DFT results

[HISS] SiO2 on Si0.75Ge0.25(001) strained to Si, Si dangling bond (backed by two Si and one Ge, a centre of the Pb family) near the interface, 0.9 Å into the Si0.75Ge0.25 from interface 1, total charge 0, reaction: Si• + HF → Si-F + H (remark: one path at one site in one model; the released atom ends up bonded, not free; not checked against measurements): energy barrier from the initial state to the transition state = 1.67 eV
[DFT (r2SCAN)] O dangling bond (backed by one Ge) near the interface of GeO2 on Ge(001), 5.0 Å into the amorphous GeO2 from interface 2, total charge 0, reaction: O-H → bare O + H on a nearby anion (remark: one path at one site in one model; not checked against measurements): energy barrier from the initial state to the transition state = 1.87 eV, reverse activation energy = 0.23 eV, energy difference between final and initial states, E_f − Ei = 1.64 eV
[r2SCAN+rVV10] an O vacancy near the interface of nitrided SiO2 on Si(001), 0.2 Å into the amorphous SiO2 from interface 1, total charge 0, reaction: Si-Si + H2 → Si-H + H-Si (remark: one path at one site in one model; an end point may not be fully relaxed; not checked against measurements): energy barrier from the initial state to the transition state = 1.47 eV, reverse activation energy = 1.78 eV, energy difference between final and initial states, E_f − Ei = -0.31 eV
[DFT (r2SCAN)] an O vacancy near the interface of amorphous Al2O3 on bixbyite In2O3(001), 7.2 Å into the bixbyite In2O3 from interface 2, total charge +1, reaction: H in the O vacancy → the vacancy + H on a nearby anion (remark: one path at one site in one model; may include a change elsewhere in the stack; an end point may not be fully relaxed; not checked against measurements): energy barrier from the initial state to the transition state = 1.42 eV, reverse activation energy = 0.67 eV, energy difference between final and initial states, E_f − Ei = 0.75 eV
[hybrid DFT (HSE06)] O vacancy in the vicinity of the a-InGaZnO4/a-HfO2 interface, 5.6 Å into the amorphous HfO2 from interface 2, total charge +2, reaction: H in the O vacancy + H on a nearby anion → the vacancy + H2 (remark: one path at one site in one model; the H2 is bound to the site; an end point may not be fully relaxed; may include a change elsewhere in the stack; more than one step, with one saddle converged; the reactants have a lower arrangement; not checked against measurements): energy barrier from the initial state to the transition state = 0.15 eV
[LC-ωPBE] silicon dangling bond with three carbon back bonds near the interface between SiO2 and the polar surfaces of 4H-SiC, 0.8 Å into the 4H-SiC from interface 1, the Si face, (0001), of 4H-SiC against SiO2, total charge 0, reaction: Si• + NH3 → Si-NH2 + H (remark: one path at one site in one model; an end point may not be fully relaxed; more than one step, with one saddle converged; the path dips below its start; not checked against measurements): energy barrier from the initial state to the transition state = 2.27 eV
[r2SCAN+rVV10] an O vacancy near the interface of amorphous HfO2 on amorphous InGa3Zn2O8, 0.7 Å into the amorphous InGa3Zn2O8 from interface 1, total charge 0, reaction: the O vacancy + H2 → 2 H on its cations (remark: one path at one site in one model; an end point may not be fully relaxed; more than one step, with one saddle converged; not checked against measurements): energy barrier from the initial state to the transition state = 1.42 eV
[RPBE] As dangling bond (backed by one Al, one Ga and one In) near the interface of Al2O3 on As-terminated In0.5Ga0.5As(001), 1.0 Å into the In0.5Ga0.5As from interface 2, the lower As-terminated (001) face of In0.5Ga0.5As against Al2O3, total charge 0, reaction: As-H + H2O → As-OH + H2 (remark: one path at one site in one model; an end point may not be fully relaxed; more than one step, with one saddle converged; the path dips below its start; not checked against measurements): energy barrier from the initial state to the transition state = 0.84 eV
[r2SCAN+rVV10] regular Si-O bond near the interface of Si4O5N2 on Si(001), 0.7 Å into the Si from interface 1, total charge 0, reaction: Si-O + HF → Si-F + H-O (remark: one path at one site in one model; not checked against measurements): energy barrier from the initial state to the transition state = 0.42 eV, reverse activation energy = 1.40 eV, energy difference between final and initial states, E_f − Ei = -0.98 eV
[HISS] near-interface V_O, SiO2 on Si-strained Si0.5Ge0.5(001), 0.9 Å into the Si0.5Ge0.5 from interface 1, total charge 0, reaction: Si-Si + H2 → Si-H + H-Si (remark: one path at one site in one model; the reactants have a lower arrangement; not checked against measurements): energy barrier from the initial state to the transition state = 1.55 eV, energy difference between final and initial states, E_f − Ei = -0.79 eV
[HISS] an O vacancy near the interface of amorphous HfO2 on amorphous In2O3, 0.5 Å into the amorphous In2O3 from interface 2, total charge +1, reaction: H in the O vacancy → the vacancy + H on a nearby anion (remark: one path at one site in one model; an end point may not be fully relaxed; may include a change elsewhere in the stack; not checked against measurements): energy barrier from the initial state to the transition state = 1.18 eV
[DFT (r2SCAN)] vacant O site near the boundary between SiO2 and GaN(1-100), 0.7 Å into the amorphous SiO2 from interface 1, total charge +1, reaction: H in the O vacancy → the vacancy + H on a nearby anion (remark: one path at one site in one model; not checked against measurements): energy barrier from the initial state to the transition state = 1.43 eV, reverse activation energy = 0.34 eV, energy difference between final and initial states, E_f − Ei = 1.09 eV
[hybrid DFT (HSE06)] O vacancy in the vicinity of the a-InGaZnO4/a-SiO2 interface, 0.8 Å into the amorphous InGaZnO4 from interface 1, total charge +1, reaction: H in the O vacancy → the vacancy + H on a nearby anion (remark: one path at one site in one model; not checked against measurements): energy barrier from the initial state to the transition state = 2.14 eV, reverse activation energy = 0.19 eV, energy difference between final and initial states, E_f − Ei = 1.95 eV
[hybrid DFT (HSE06)] an N dangling bond (backed by two Si) near the interface of Si3N4 on the polar faces of Al0.25Ga0.75N, 4.8 Å into the amorphous Si3N4 from interface 2, the N face, (000-1), of Al0.25Ga0.75N against Si3N4, total charge 0, reaction: N• + H2 → N-H + H (remark: one path at one site in one model; not checked against measurements): energy barrier from the initial state to the transition state = 0.07 eV, reverse activation energy = 0.52 eV, energy difference between final and initial states, E_f − Ei = -0.44 eV
[HISS] Si dangling bond back-bonded to one Ge, one O and one Si near the interface of HfO2/SiO2 on Si0.75Ge0.25(001) pseudomorphically strained to Si, 0.6 Å into the Si0.75Ge0.25 from interface 1, the upper (001) face of Si0.75Ge0.25 against SiO2, total charge 0, reaction: Si-H + H′2 → Si-H′ + HH′ (remark: one path at one site in one model; an end point may not be fully relaxed; more than one step, with one saddle converged; the same calculation in HSE06 missed its lab check): energy barrier from the initial state to the transition state = 2.01 eV, reverse activation energy = 2.27 eV
[HSE06+D3(BJ)] an O dangling bond (backed by three Hf) near the interface of amorphous HfO2 on monolayer WS2, 1.4 Å into the amorphous HfO2 from interface 2, total charge 0, reaction: O-H + H′2 → O-H′ + HH′ (remark: one path at one site in one model; not checked against measurements): energy barrier from the initial state to the transition state = 1.01 eV, reverse activation energy = 1.01 eV, energy difference between final and initial states, E_f − Ei = 0.00 eV
[HISS] a Si dangling bond (backed by two Si and one O) near the interface of Al2O3 on Si(001), 0.6 Å into the Si from interface 1, the upper (001) face of Si against Al2O3, total charge 0, reaction: Si• + HF → Si-F + H (remark: one path at one site in one model; a route with other bond changes is lower; the released atom ends up bonded, not free; not checked against measurements): energy barrier from the initial state to the transition state = 1.79 eV, reverse activation energy = 2.00 eV
[hybrid DFT (HSE06)] an N dangling bond (backed by three Ga) near the interface of Al2O3 on Al0.25Ga0.75N(0001), 1.0 Å into the Al0.25Ga0.75N from interface 2, the N face, (000-1), of Al0.25Ga0.75N against Al2O3, total charge 0, reaction: N• + H2 → N-H + H (remark: one path at one site in one model; a doubtful saddle; no saddle lies above both ends; not checked against measurements): energy barrier from the initial state to the transition state = 0.00 eV, reverse activation energy = 0.57 eV
[RPBE] an O vacancy near the interface of amorphous ZrO2 on amorphous SiO2, 0.3 Å into the amorphous ZrO2 from interface 1, total charge 0, reaction: the O vacancy + H2 → 2 H on its cations (remark: one path at one site in one model; the H2 is bound to the site; may include a change elsewhere in the stack; the reactants have a lower arrangement; not checked against measurements): energy barrier from the initial state to the transition state = 0.16 eV, energy difference between final and initial states, E_f − Ei = -0.97 eV
[DFT (r2SCAN)] O vacancy in the vicinity of the a-InGa3Zn2O8/a-Al2O3 interface, 0.7 Å into the amorphous Al2O3 from interface 1, total charge +1, reaction: H in the O vacancy → the vacancy + H on a nearby anion (remark: one path at one site in one model; not checked against measurements): energy barrier from the initial state to the transition state = 2.60 eV, reverse activation energy = 0.17 eV, energy difference between final and initial states, E_f − Ei = 2.43 eV
[hybrid DFT (HSE06)] O vacancy in the vicinity of the a-In3GaZn2O8/a-HfO2 interface, 1.2 Å into the amorphous In3GaZn2O8 from interface 1, total charge 0, reaction: the O vacancy + H2 → 2 H on its cations (remark: one path at one site in one model; not checked against measurements): energy barrier from the initial state to the transition state = 1.08 eV, reverse activation energy = 1.53 eV, energy difference between final and initial states, E_f − Ei = -0.45 eV
[DFT (r2SCAN)] oxygen vacancy close to the interface between amorphous Al2O3 and (-201) β-Ga2O3, 5.0 Å into the amorphous Al2O3 from interface 1, total charge +1, reaction: H in the O vacancy → the vacancy + H on a nearby anion (remark: one path at one site in one model; the reactants have a lower arrangement; not checked against measurements): energy barrier from the initial state to the transition state = 2.71 eV, energy difference between final and initial states, E_f − Ei = 2.21 eV
[r2SCAN+rVV10] regular Al-O bond near the a-Al2O3/a-InGaZn4O7 interface, 1.3 Å into the amorphous Al2O3 from interface 2, total charge 0, reaction: among the atoms of Al-O + HF, a step that breaks Ga-O, In-O, Zn-F, Zn-O, O-Al, O-H, Al-O and Al-O and forms In-O, Zn-O, O-Al, O-H, O-Al, Al-O, Al-F and Al-F (remark: one path at one site in one model; a more direct path may be much lower; more than one step, with one saddle converged; not checked against measurements): energy barrier from the initial state to the transition state = 1.77 eV, reverse activation energy = 1.38 eV
[DFT (r2SCAN)] a Si dangling bond (backed by three N) near the interface of Si3N4 on the polar faces of GaN, 5.1 Å into the amorphous Si3N4 from interface 2, the N face, (000-1), of GaN against Si3N4, total charge 0, reaction: Si• + NH3 → Si-NH2 + H (remark: one path at one site in one model; the bonds that change differ from those named; the released atom ends up bonded, not free; a carrier stays in the bands, so the reacting atoms have another charge; not checked against measurements): energy barrier from the initial state to the transition state = 0.73 eV, reverse activation energy = 0.71 eV, energy difference between final and initial states, E_f − Ei = 0.02 eV